## CsBH4 (space group F-43m)
hybrid DFT (HSE06) results
theoretical direct band gap: 6.942 eV

## Ba3CaTe4 (space group Cmmm), +2% biaxial strain in the (001) plane, other dimensions held
DFT (r2SCAN) results
theoretical direct band gap: 1.987 eV

## Zr3N4 (space group Fd-3m)
evGW@r2SCAN results
theoretical direct band gap: 1.385 eV
observed: Zr3N4 (cubic (c-Zr3N4), I-43d): band gap 1.6 eV

## CuCNSe (space group R3m), lattice parameters set to CuCNS values
HSEsol results
theoretical direct band gap: 3.205 eV

## AlInGa2As3Sb (space group Amm2)
hybrid DFT (HSE06) results
theoretical direct band gap: 0.329 eV

## LaRhF6 (space group R-3)
hybrid DFT (HSE06) results
theoretical direct band gap: 4.519 eV

## RbBrCl2 (space group R-3m)
hybrid DFT (HSE06) results
theoretical direct band gap: 4.069 eV
hole conductivity effective mass (directional harmonic mean): 2.303 m₀
Voigt–Reuss–Hill shear modulus: 3.82 GPa
Young's modulus (Voigt–Reuss–Hill average): 10.23 GPa
C11: 14.64 GPa
C12: 9.54 GPa

## BaO (barium monoxide) (space group P63/mmc), under an applied pressure of 2 GPa
DFT-LDA results
theoretical direct band gap: 2.026 eV
observed: BaO (NaCl type, Fm-3m) at ambient pressure: smallest direct gap 3.98 eV (single crystal, 2 K, direct gap at X point)